Calculated properties

r²SCAN+rVV10 predicts that C15H13ClN2O2 (space group P-1) has a ΔEf of -0.10 eV atom⁻¹.